r2SCAN gives the neutral point defect Zr_Mg in tetragonal Mg4Zr5 [I4/mmm, no. 139] (27 atoms/cell) an average outward relaxation of the first-neighbor shell around the defect of -0.013 Å and a largest host-atom relaxation distance of 0.095 Å.
r2SCAN gives the neutral point defect Va_Zn (next to 3 Al and 9 Zn) in hexagonal Al3Zn4 [P6_3/m, no. 176] (28 atoms/cell) an average outward relaxation of the first-neighbor shell around the defect of -0.054 Å and a largest host-atom relaxation distance of 0.084 Å.
r2SCAN predicts that the neutral point defect Ga_Sb (site 3 of 5) in orthorhombic AlGaIn3Sb5 [Imm2, no. 44] (30 atoms/cell) has an average outward relaxation of the first-neighbor shell around the defect of -0.163 Å and a largest host-atom relaxation distance of 0.194 Å.
r2SCAN gives the neutral point defect Va_O in monoclinic CrF5K2O [C2/c, no. 15] (36 atoms/cell) an average outward relaxation of the first-neighbor shell around the defect of 0.241 Å and a largest host-atom relaxation distance of 0.241 Å.
r2SCAN predicts that a neutral Zr vacancy in ZrPd2Si2 [Cmc21] (30-atom cell) has an average outward relaxation of the first-neighbor shell around the defect of -0.015 Å and a largest host-atom relaxation distance of 0.087 Å.
r2SCAN predicts that the neutral point defect Al_Cu in orthorhombic AgAl2Cu2Pt3 [Pmmm, no. 47] (32 atoms/cell) has an average outward relaxation of the first-neighbor shell around the defect of 0.009 Å and a largest host-atom relaxation distance of 0.175 Å.
r2SCAN gives the neutral point defect Va_Zn (site 1 of 3) in monoclinic CaSr2Zn9 [C2/m, no. 12] (36 atoms/cell) an average outward relaxation of the first-neighbor shell around the defect of 0.103 Å and a largest host-atom relaxation distance of 0.254 Å.
r2SCAN+D3(BJ) gives the neutral point defect Va_Se (site 4 of 4) in hexagonal Mo3NbSe8 [P-6m2, no. 187] (36 atoms/cell) an average outward relaxation of the first-neighbor shell around the defect of 0.005 Å and a largest host-atom relaxation distance of 0.099 Å.
HSE06 predicts that a neutral O vacancy (site 3 of 3) in BiSeO3Cl [P212121] (24-atom cell) has an average outward relaxation of the first-neighbor shell around the defect of -0.104 Å and a largest host-atom relaxation distance of 0.341 Å.
PBEsol gives the neutral point defect Ti_Co (site 1 of 2) in hexagonal Co6NbTi [P-6m2, no. 187] (24 atoms/cell) an average outward relaxation of the first-neighbor shell around the defect of 0.052 Å and a largest host-atom relaxation distance of 0.150 Å.
r2SCAN predicts that a neutral Pd-on-Cu antisite (site 1 of 4) in Sc3PdCu8 [P3m1] (36-atom cell) has an average outward relaxation of the first-neighbor shell around the defect of 0.067 Å and a largest host-atom relaxation distance of 0.102 Å.
r2SCAN predicts that the neutral point defect S_Hg in tetragonal HgS [P4_2/mnm, no. 136] (32 atoms/cell) has an average outward relaxation of the first-neighbor shell around the defect of 0.075 Å and a largest host-atom relaxation distance of 0.441 Å.